Calculated properties

r2SCAN+rVV10 run on Cs2LiLaAt6 [Fm-3m] finished: average QTAIM atomic volume of Cs = 45.6 Å³, average QTAIM atomic volume of Li = 4.1 Å³, average QTAIM atomic volume of La = 23.3 Å³, average QTAIM atomic volume of At = 59.6 Å³
DFT (r2SCAN) run on RhGaGe [Ima2] finished: average QTAIM atomic volume of Rh = 17.0 Å³, average QTAIM atomic volume of Ga = 13.8 Å³, average QTAIM atomic volume of Ge = 16.1 Å³
DFT (r2SCAN) run on CuNiTe4 [C2/m] finished: average QTAIM atomic volume of Cu = 13.8 Å³, average QTAIM atomic volume of Ni = 12.7 Å³, average QTAIM atomic volume of Te = 28.9 Å³
r2SCAN+rVV10 run on SrCuThSe4 [P21/m] finished: average QTAIM atomic volume of Sr = 19.1 Å³, average QTAIM atomic volume of Cu = 13.4 Å³, average QTAIM atomic volume of Th = 21.3 Å³, average QTAIM atomic volume of Se = 29.8 Å³
r2SCAN+rVV10 run on Ra4Cu2O4IBr [P2/m] finished: average QTAIM atomic volume of Ra = 32.1 Å³, average QTAIM atomic volume of Cu = 26.2 Å³, average QTAIM atomic volume of O = 18.0 Å³, average QTAIM atomic volume of I = 49.3 Å³, average QTAIM atomic volume of Br = 42.6 Å³
DFT (r2SCAN) run on Ti2VC3 [Immm] finished: average QTAIM atomic volume of Ti = 7.6 Å³, average QTAIM atomic volume of V = 7.7 Å³, average QTAIM atomic volume of C = 11.7 Å³
DFT (r2SCAN) run on RhPdPt2 [P4/mmm] finished: average QTAIM atomic volume of Rh = 13.8 Å³, average QTAIM atomic volume of Pd = 13.6 Å³, average QTAIM atomic volume of Pt = 16.0 Å³
DFT (r2SCAN) run on BiTi8O7 [Cmmm] finished: average QTAIM atomic volume of Bi = 30.6 Å³, average QTAIM atomic volume of Ti = 11.1 Å³, average QTAIM atomic volume of O = 11.3 Å³
DFT (r2SCAN) run on YScPtZn [F-43m] finished: average QTAIM atomic volume of Y = 14.8 Å³, average QTAIM atomic volume of Sc = 11.8 Å³, average QTAIM atomic volume of Pt = 31.4 Å³, average QTAIM atomic volume of Zn = 21.5 Å³
DFT (r2SCAN) run on CaLa3Pt2 [Pmc21] finished: average QTAIM atomic volume of Ca = 16.2 Å³, average QTAIM atomic volume of La = 25.7 Å³, average QTAIM atomic volume of Pt = 39.2 Å³
r2SCAN+rVV10 run on Sr3Ge2P4 [P21/c] finished: average QTAIM atomic volume of Sr = 19.6 Å³, average QTAIM atomic volume of Ge = 17.5 Å³, average QTAIM atomic volume of P = 33.2 Å³
DFT (r2SCAN) run on Sr2GeSi2 [C2/m] finished: average QTAIM atomic volume of Sr = 20.5 Å³, average QTAIM atomic volume of Ge = 28.7 Å³, average QTAIM atomic volume of Si = 29.9 Å³